Formula & Symmetry & Functional & Remark & Result \\
\hline
rhombohedral Na3TiF7 & R3m & r2SCAN meta-GGA & - & one-third of the trace of the high-frequency dielectric tensor 2.106; mean long-wavelength refractive index 1.451; linear birefringence (e-ray index minus o-ray index) 0.008 \\
hexagonal NaBeBi & P63/mmc & DFT (PBEsol) & doubtful & one-third of the trace of the high-frequency dielectric tensor 12.93; average lattice thermal conductivity at room temperature 4.731 W m⁻¹ K⁻¹; lattice thermal conductivity perpendicular to the c axis at room temperature 6.633 W m⁻¹ K⁻¹; Tr(κL)/3 at room temperature with zero isotopic mass variance 4.731 W m⁻¹ K⁻¹; mean long-wavelength refractive index 3.595 \\